{"compound": "trigonal Ga₂AlSb₃", "space_group": "P3m1, No. 156", "method": "HSE06@PBE", "calculated band gap E_g [eV]": 0.9}
{"compound": "CsCl-type ruthenium aluminide", "system": "+2.4% biaxial strain in the (001) plane, other dimensions held", "method": "DFT (PBE)", "electronic density of states near the Fermi level (within about 0.2 eV) [states/eV per atom]": 0.862, "average electron speed at the Fermi level [10⁵ m/s]": 5.191, "total energy per atom referenced to zero strain [meV/atom]": 21.12, "mean in-plane stress (negative in compression) [GPa]": 9.664}
{"compound": "tetragonal InBSb₂", "space_group": "P4̄m2, No. 115", "system": "+3% uniaxial strain along [001]", "method": "DFT (PBEsol)", "atomic volume [Å^3/atom]": 26}
{"compound": "cubic perovskite yttrium orthoaluminate", "system": "at 7.5 GPa", "method": "DFT (PBEsol)", "directional harmonic mean hole mass ⟨1/m_h*⟩⁻¹ [m0]": 0.721}
{"compound": "Sn3Ge8C", "space_group": "Pm", "method": "PBE+D3", "formation energy per atom [eV atom⁻¹]": 0.3}
{"compound": "orthorhombic PdNiGeSi", "space_group": "Pmm2, No. 25", "system": "at 1.5 GPa", "method": "DFT (PBE)", "atomic volume [Å^3/atom]": 14}
{"compound": "tetragonal MnGaGe", "space_group": "P4/nmm, No. 129", "system": "-0.5% biaxial strain in the (100) plane", "method": "PET-OMat-S (machine-learned potential)", "atomic volume [Å^3/atom]": 15}
{"compound": "μ-Nb₆Fe₇", "system": "+1% biaxial strain in the (0001) plane", "method": "DFT (PBE)", "strain perpendicular to the (0001) plane [%]": -0.800}